Simulation summary

- Ti₄CN₃ (space group #221): anisotropic Eliashberg theory in PBEsol superconducting temperature by anisotropic Eliashberg theory 4.2 K